Computed values

NbSn4V [I4/mcm, No. 140] was studied in r2SCAN + spin-orbit coupling, where its magnetocrystalline anisotropy constant equals -0.026 MJ/m³ and its anisotropy energy E_ani equals -0.011 meV per magnetic atom. Within r2SCAN + spin-orbit coupling, manganese tetraboride [Immm, No. 71] is found to have a magnetocrystalline anisotropy constant of 0.027 MJ/m³ and an anisotropy energy E_ani of 0.0060 meV per magnetic atom. Zr2MnRh [P4/mmm] was studied in r2SCAN + spin-orbit coupling, where its magnetocrystalline anisotropy constant equals -0.25 MJ/m³ and its anisotropy energy E_ani equals -0.11 meV per magnetic atom. Co2Pt [Pnma, No. 62] was studied in r2SCAN + spin-orbit coupling, where its magnetocrystalline anisotropy constant equals 0.22 MJ/m³, its anisotropy energy E_ani equals 0.026 meV per magnetic atom, its anisotropy field equals 0.43 T, its hardness parameter κ equals 0.40 and its upper limit of the energy product equals 304 kJ/m³. Mn2Pd5Ga [Pbam] was studied in r2SCAN + spin-orbit coupling, where its magnetocrystalline anisotropy constant equals 0.14 MJ/m³, its anisotropy energy E_ani equals 0.052 meV per magnetic atom, its anisotropy field equals 0.39 T, its hardness parameter κ equals 0.46 and its upper limit of the energy product equals 165 kJ/m³. Within r2SCAN + spin-orbit coupling, La2MnFe2 [C2/m] is found to have a magnetocrystalline anisotropy constant of 0.40 MJ/m³ and an anisotropy energy E_ani of 0.092 meV per magnetic atom. Within r2SCAN + spin-orbit coupling, Co4Ni4Rh [I4/mmm, No. 139] is found to have a magnetocrystalline anisotropy constant of 0.048 MJ/m³ and an anisotropy energy E_ani of 0.0038 meV per magnetic atom. Fe5GePt6 [Immm, No. 71] was studied in r2SCAN + spin-orbit coupling, where its magnetocrystalline anisotropy constant equals 1.30 MJ/m³, its anisotropy energy E_ani equals 0.27 meV per magnetic atom, its anisotropy field equals 2.7 T, its hardness parameter κ equals 1.04 and its upper limit of the energy product equals 301 kJ/m³. Within r2SCAN + spin-orbit coupling, Mn3Si4Ti2 [Cmce, No. 64] is found to have a magnetocrystalline anisotropy constant of 0.055 MJ/m³, an anisotropy energy E_ani of 0.014 meV per magnetic atom, an anisotropy field of 0.37 T, a hardness parameter κ of 0.71 and an upper limit of the energy product of 27 kJ/m³. ScMnRu [Imma] was studied in r2SCAN + spin-orbit coupling, where its magnetocrystalline anisotropy constant equals 1.99 MJ/m³ and its anisotropy energy E_ani equals 0.60 meV per magnetic atom. MnRuRh4 [P4/mmm] was studied in r2SCAN + spin-orbit coupling, where its magnetocrystalline anisotropy constant equals 0.44 MJ/m³ and its anisotropy energy E_ani equals 0.22 meV per magnetic atom. Within r2SCAN + spin-orbit coupling, MgMnTe4 [P21/c, No. 14] is found to have a magnetocrystalline anisotropy constant of 0.18 MJ/m³ and an anisotropy energy E_ani of 0.19 meV per magnetic atom. Within r2SCAN + spin-orbit coupling, triiron aluminide [R-3m, No. 166] is found to have a magnetocrystalline anisotropy constant of -0.21 MJ/m³ and an anisotropy energy E_ani of -0.022 meV per magnetic atom. In the lab, Fe3Al (phase not stated) shows a magnetic anisotropy constant of 0.004 MJ/m³ (quenched, disordered, 13.9 wt% Al). Within r2SCAN + spin-orbit coupling, Mo2PdV3 [P4/mmm, No. 123] is found to have a magnetocrystalline anisotropy constant of -0.16 MJ/m³ and an anisotropy energy E_ani of -0.043 meV per magnetic atom. Within r2SCAN + spin-orbit coupling, Ni2Pt3Ag [P4/mmm] is found to have a magnetocrystalline anisotropy constant of -5.10 MJ/m³ and an anisotropy energy E_ani of -1.4 meV per magnetic atom. Cl2FMnRb [P4/mmm, No. 123] was studied in r2SCAN + spin-orbit coupling, where its magnetocrystalline anisotropy constant equals 0.043 MJ/m³ and its anisotropy energy E_ani equals 0.030 meV per magnetic atom. Within r2SCAN + spin-orbit coupling, CoIr6Pt [C2/m, No. 12] is found to have a magnetocrystalline anisotropy constant of 1.39 MJ/m³, an anisotropy energy E_ani of 0.97 meV per magnetic atom, an anisotropy field of 13 T and a hardness parameter κ of 5.06. D019 Co3Mo [P63/mmc, No. 194] was studied in r2SCAN + spin-orbit coupling, where its magnetocrystalline anisotropy constant equals 0.30 MJ/m³ and its anisotropy energy E_ani equals 0.029 meV per magnetic atom. Within r2SCAN + spin-orbit coupling, MnNa6O4 [P63mc, No. 186] is found to have a magnetocrystalline anisotropy constant of -0.0018 MJ/m³ and an anisotropy energy E_ani of -0.0017 meV per magnetic atom. Within r2SCAN + spin-orbit coupling, Fe8LaV4 [I4/mmm, No. 139] is found to have a magnetocrystalline anisotropy constant of -0.38 MJ/m³ and an anisotropy energy E_ani of -0.036 meV per magnetic atom. Within r2SCAN + spin-orbit coupling, Co2NiPd6 [Fmmm, No. 69] is found to have a magnetocrystalline anisotropy constant of 1.25 MJ/m³, an anisotropy energy E_ani of 0.32 meV per magnetic atom, an anisotropy field of 4.7 T, a hardness parameter κ of 1.88 and an upper limit of the energy product of 88 kJ/m³. Within r2SCAN + spin-orbit coupling, CoNiB2 [Amm2] is found to have a magnetocrystalline anisotropy constant of 0.0074 MJ/m³ and an anisotropy energy E_ani of 0.0014 meV per magnetic atom. Within r2SCAN + spin-orbit coupling, Co2CrNZn [P4/mmm, No. 123] is found to have a magnetocrystalline anisotropy constant of -2.94 MJ/m³ and an anisotropy energy E_ani of -0.33 meV per magnetic atom. Within r2SCAN + spin-orbit coupling, Sc4Co3In [P4/mmm] is found to have a magnetocrystalline anisotropy constant of -0.054 MJ/m³ and an anisotropy energy E_ani of -0.016 meV per magnetic atom. Within r2SCAN + spin-orbit coupling, B2Mn7Sc3 [R-3m, No. 166] is found to have a magnetocrystalline anisotropy constant of 0.020 MJ/m³ and an anisotropy energy E_ani of 0.0030 meV per magnetic atom. Within r2SCAN + spin-orbit coupling, FeNi3Pt4 [I4/mmm, No. 139] is found to have a magnetocrystalline anisotropy constant of 0.27 MJ/m³ and an anisotropy energy E_ani of 0.044 meV per magnetic atom. Within r2SCAN + spin-orbit coupling, PTe2V2 [R-3m, No. 166] is found to have a magnetocrystalline anisotropy constant of 0.58 MJ/m³ and an anisotropy energy E_ani of 0.19 meV per magnetic atom. Within r2SCAN + spin-orbit coupling, Ni6Pt [C2/m, No. 12] is found to have a magnetocrystalline anisotropy constant of 0.44 MJ/m³, an anisotropy energy E_ani of 0.037 meV per magnetic atom, an anisotropy field of 1.5 T, a hardness parameter κ of 1.03 and an upper limit of the energy product of 104 kJ/m³. Within r2SCAN + spin-orbit coupling, ZrV(PO4)2 [C2/m] is found to have a magnetocrystalline anisotropy constant of 0.015 MJ/m³ and an anisotropy energy E_ani of 0.014 meV per magnetic atom. Within r2SCAN + spin-orbit coupling, MnCo2Zn2 [R-3m] is found to have a magnetocrystalline anisotropy constant of -0.19 MJ/m³ and an anisotropy energy E_ani of -0.025 meV per magnetic atom. Fe3IrY2 [P63/mmc, No. 194] was studied in r2SCAN + spin-orbit coupling, where its magnetocrystalline anisotropy constant equals 0.34 MJ/m³ and its anisotropy energy E_ani equals 0.072 meV per magnetic atom. Within r2SCAN + spin-orbit coupling, Mg4CoSn [Immm] is found to have a magnetocrystalline anisotropy constant of 0.0010 MJ/m³ and an anisotropy energy E_ani of 0.0008 meV per magnetic atom.